Calculated properties

At the r2SCAN + a Boltzmann size-effect model level, LiRh3 (Imm2) (averaged over orientations, single crystal with fully diffuse surfaces) (remark: not checked against measurements; its bulk resistivity comes from a calculation that missed its lab check) shows a square-wire resistivity at 295 K (5 nm wide) of 27.9 μΩ cm, a square-wire resistivity at 295 K (10 nm wide) of 20.1 μΩ cm, a square-wire resistivity at 295 K (20 nm wide) of 16.2 μΩ cm and a square-wire resistivity at 295 K (50 nm wide) of 14.0 μΩ cm.

At the r2SCAN + a Boltzmann size-effect model level, the Hf-Au compound HfAu₃ (Pmmn) (averaged over orientations, single crystal with fully diffuse surfaces, with the a axis shorter than b) (remark: not checked against measurements; its bulk resistivity comes from a calculation that missed its lab check) shows a square-wire resistivity at 295 K (5 nm wide) of 55.7 μΩ cm, a square-wire resistivity at 295 K (10 nm wide) of 39.2 μΩ cm, a square-wire resistivity at 295 K (20 nm wide) of 31.0 μΩ cm and a square-wire resistivity at 295 K (50 nm wide) of 26.3 μΩ cm.

According to r2SCAN + a Boltzmann size-effect model, LuCu2 (Imma) ((011) top surface, current along [100], single crystal with fully diffuse surfaces) (remark: not checked against measurements; its bulk resistivity comes from a calculation that missed its lab check) has a square-wire resistivity at 295 K (5 nm wide) of 22.9 μΩ cm, a square-wire resistivity at 295 K (10 nm wide) of 17.7 μΩ cm and a square-wire resistivity at 295 K (20 nm wide) of 15.2 μΩ cm.

At the r2SCAN + a Boltzmann size-effect model level, the Sc-Pt-Ga compound ScPtGa (Pnma) (averaged over orientations, single crystal with fully diffuse surfaces) (remark: not checked against measurements; its bulk resistivity comes from a calculation that missed its lab check) shows a square-wire resistivity at 295 K (5 nm wide) of 62.6 μΩ cm, a square-wire resistivity at 295 K (10 nm wide) of 45.9 μΩ cm, a square-wire resistivity at 295 K (20 nm wide) of 37.8 μΩ cm and a square-wire resistivity at 295 K (50 nm wide) of 33.1 μΩ cm.

According to r2SCAN + a Boltzmann size-effect model, niobium boride (Nb₃B₄) (Immm) ((011) top surface, current along [100], single crystal with fully diffuse surfaces) (remark: not checked against measurements; its bulk resistivity comes from a calculation that missed its lab check) has a square-wire resistivity at 295 K (5 nm wide) of 25.1 μΩ cm, a square-wire resistivity at 295 K (10 nm wide) of 16.2 μΩ cm and a square-wire resistivity at 295 K (20 nm wide) of 11.8 μΩ cm.

According to r2SCAN + a Boltzmann size-effect model, MoPt2-type WPt₂ ((111) top surface, current along [1-10], single crystal with fully diffuse surfaces) (remark: not checked against measurements; its bulk resistivity comes from a calculation that missed its lab check) has a square-wire resistivity at 295 K (5 nm wide) of 35.3 μΩ cm, a square-wire resistivity at 295 K (10 nm wide) of 25.9 μΩ cm and a square-wire resistivity at 295 K (20 nm wide) of 21.2 μΩ cm.